Simulation summary

According to PBEsol ΔSCF on r2SCAN+rVV10 geometries, a C atom (bonded to 3 H and O) of intact adsorbed Hf(MeCp)2Me(OMe) on dried amorphous SiO2, with strained, exposed Si and 1.4 free OH per nm² (coverage 0.69 per nm²) (remark: its lab check passed, but had no case like this; one small patch, and a learned potential made the glass; the surface is metastable, as it has a lower form) has a core-level C 1s binding energy (from the vacuum level of the adsorbate-free surface, calibrated to one measured line) of 291.84 eV.

According to PBEsol ΔSCF on r2SCAN+rVV10 geometries, a C atom (in C3H11AlN; bonded to 3 H and N; one of 3 alike) of reacted AlH3(NMe3) (split into C3H11AlN (on Cu) and H (on Cu)) on clean Cu(111) (coverage 1.14 per nm²) (remark: its lab check passed, but had no case like this; other products may be lower; the hole is probably overscreened in this small cell) has a core-level C 1s binding energy (from the Fermi level, calibrated to one measured line) of 286.84 eV.

According to RPBE ΔSCF on r2SCAN+rVV10 geometries, a C atom (bonded to 2 F, and to 2 Ru of the surface) of intact adsorbed CF2 on bare RuAl(110) (coverage 1.00 per nm²) (remark: its lab check passed, but had no case like this; at best metastable, as a reacted form is lower) has a core-level C 1s binding energy (from the Fermi level, calibrated to one measured line) of 286.73 eV.

At the r2SCAN ΔSCF on r2SCAN+rVV10 geometries level, a C atom (bonded to 3 H and C) of intact adsorbed EtOH on clean m-ZrO2(-111) (coverage 0.75 per nm²) (remark: its lab check passed, but had no case like this) shows a core-level C 1s binding energy (from the vacuum level of the adsorbate-free surface, calibrated to one measured line) of 290.39 eV.

At the r2SCAN ΔSCF on r2SCAN+rVV10 geometries level, a C atom (bonded to 3 H and N; one of 2 alike) of intact adsorbed SiMe3(NMe2) on clean W(110) (coverage 0.88 per nm²) (remark: its lab check passed, but had no case like this) shows a core-level C 1s binding energy (from the Fermi level, calibrated to one measured line) of 285.74 eV.

At the PBEsol ΔSCF on r2SCAN+rVV10 geometries level, a C atom (bonded to H and 2 C, and to Si of the surface) of intact adsorbed pyrrole on bare C54-phase TiSi2(001) (coverage 0.64 per nm²) (remark: its lab check passed, but had no case like this; the thin slab distorts; the surface is metastable, as it has a lower form) shows a core-level C 1s binding energy (from the Fermi level, calibrated to one measured line) of 284.70 eV.

At the RPBE ΔSCF on r2SCAN+rVV10 geometries level, a C atom (bonded to H, 2 C and Hf; one of 5 alike) of intact adsorbed HfCp(NMe2)3 on clean Ru(0001) (coverage 0.99 per nm²) (remark: its lab check passed, but had no case like this; the hole is probably overscreened in this small cell; a charge-transfer final state, so the main line may lie higher) shows a core-level C 1s binding energy (from the Fermi level, calibrated to one measured line) of 285.13 eV.

At the r2SCAN ΔSCF on r2SCAN+rVV10 geometries level, a C atom (bonded to 2 H, C and Al) of intact adsorbed AlEt3 on clean Ir(111) (coverage 0.98 per nm²) (remark: its lab check passed, but had no case like this; partly dissociated, with a bond stretched by over 18%) shows a core-level C 1s binding energy (from the Fermi level, calibrated to one measured line) of 283.30 eV.

At the HSE06 ΔSCF on r2SCAN+rVV10 geometries level, a C atom (in C9H24HfN3; bonded to 3 H and N; C-N 1.46 Å; one of 2 alike) of the adsorbed product of the step N-H* + Hf(NEtMe)4 → N-Hf(NEtMe)3* + HNEtMe on (0001) face of beta-Si3N4 bearing 6.0 NH2 and 6.0 NH species per square nanometre (coverage 0.67 per nm²) (remark: its lab check passed, but had no case like this; the product may have lower forms) shows a core-level C 1s binding energy (from the vacuum level of the adsorbate-free surface, calibrated to one measured line) of 289.16 eV.

At the RPBE ΔSCF on r2SCAN+rVV10 geometries level, a C atom (bonded to H and 2 C; one of 4 alike) of gaseous 1,5-cyclooctadiene (cod) (isolated molecule) shows a core-level C 1s binding energy (from the vacuum level, calibrated to one measured line) of 289.87 eV and a core-level C 1s binding-energy shift (relative to C bonded to 4 H in gaseous CH4) of -0.97 eV.

According to r2SCAN ΔSCF on r2SCAN+rVV10 geometries, a C atom (in C13H17Hf; bonded to H, 2 C and Hf; one of 8 alike) of the adsorbed product of the step O-H* + Hf(MeCp)2Me(OMe) → O-Hf(MeCp)2Me* + MeOH on OH-terminated m-HfO2(-111) (terminal OH: 2.3 nm⁻², bridging OH: 2.3 nm⁻²) (coverage 0.76 per nm²) (remark: its lab check passed, but had no case like this; the product may have lower forms) has a core-level C 1s binding energy (from the vacuum level of the adsorbate-free surface, calibrated to one measured line) of 289.50 eV.

At the r2SCAN ΔSCF on r2SCAN+rVV10 geometries level, a C atom (bonded to O and W; C-O 1.14 Å, C-W 2.06 Å; one of 3 alike) of intact adsorbed W(CO)6 on Si(100)-p(2×2) (clean, buckled dimers) (coverage 0.85 per nm²) (remark: its lab check passed, but had no case like this; at best metastable, as a reacted form is lower; less sure, as electrons probably drifted into a level that the hole pulls down) shows a core-level C 1s binding energy (from the vacuum level of the adsorbate-free surface, calibrated to one measured line) of 292.13 eV.

According to PBEsol ΔSCF on r2SCAN+rVV10 geometries, a C atom (bonded to H and 2 C; one of 2 alike) of gaseous bis(acetylacetonato)palladium (Pd(acac)2) (isolated molecule) (remark: its lab check passed, but lacked some of these elements) has a core-level C 1s binding energy (from the vacuum level, calibrated to one measured line) of 289.59 eV and a core-level C 1s binding-energy shift (relative to C bonded to 4 H in gaseous CH4) of -1.25 eV.

At the HSE06 ΔSCF on r2SCAN+rVV10 geometries level, a C atom (bonded to 3 H and C) of gaseous ethylmethylamine (HNEtMe) (isolated molecule) shows a core-level C 1s binding energy (from the vacuum level, calibrated to one measured line) of 290.60 eV and a core-level C 1s binding-energy shift (relative to C bonded to 4 H in gaseous CH4) of -0.24 eV.

At the PBEsol ΔSCF on r2SCAN+rVV10 geometries level, a C atom (in C9H24HfN3; bonded to 3 H and N; one of 3 alike) of the adsorbed product of the step Hf(NEtMe)4 → Hf(NEtMe)3* + NEtMe* on bare Ge(100), with buckled dimers (p(2×2)) (coverage 0.78 per nm²) (remark: its lab check passed, but had no case like this; the product may have lower forms) shows a core-level C 1s binding energy (from the vacuum level of the adsorbate-free surface, calibrated to one measured line) of 290.42 eV.

At the r2SCAN ΔSCF on r2SCAN+rVV10 geometries level, a C atom (in CO2; bonded to 2 O, and to Ge of the surface) of reacted CO2 (inserted into a surface Ge-Si bond) on dimerized (100) face of Si0.5Ge0.5, each dimer carrying OH on its silicon atom and H on its germanium atom, with the OH groups zigzagging from side to side along the row (coverage 0.82 per nm²) (remark: one random arrangement of the alloy; other products may be lower; less sure, as electrons probably drifted into a level that the hole pulls down) shows a core-level C 1s binding energy (from the vacuum level of the adsorbate-free surface, calibrated to one measured line) of 291.87 eV.